DFT results

crystal; space group; case; theory; remark; result
alpha-Al2O3; R-3c; Re on Al's site, net spin 2 μB at charge 0 and 1 μB at charge -1; HISS; -; "ΔQ (0/-1) 1.22 amu^½ Å; largest single-atom relaxation between charge states 0 and -1 0.09 Å"
4H-SiC; -; boron-magnesium pair (BSi–MgSi), on the quasi-cubic site of Si and the quasi-cubic site of Si, net spin 2 μB at charge -1 and 1 μB at charge -2; DD-r2SCAN; the spin is unsure; "ΔQ (-1/-2) 0.77 amu^½ Å; largest single-atom relaxation between charge states -1 and -2 0.07 Å"
o-HfO2; #29; strontium replacing hafnium (SrHf), net spin 0 μB at charge 0 and 1 μB at charge -1; DD-r2SCAN; one charge is never the lowest (negative U); "ΔQ (0/-1) 6.66 amu^½ Å; largest single-atom relaxation between charge states 0 and -1 0.46 Å"
α-quartz SiO2; #154; zirconium-oxygen pair (Zr_Si–O_i), net spin 1 μB at charge -1 and 0 μB at charge -2, in a metastable form at charge -1; r²SCAN; -; "ΔQ (-1/-2) 3.75 amu^½ Å; largest single-atom relaxation between charge states -1 and -2 0.52 Å"
cubic In2O3; -; sodium replacing indium (NaIn), on the In site with 6 O neighbours at a mean 2.19 Å, net spin 1 μB at charge +1 and 0 μB at charge 0; r²SCAN; the same atoms are lower as another defect; "ΔQ (+1/0) 3.06 amu^½ Å; largest single-atom relaxation between charge states +1 and 0 0.12 Å"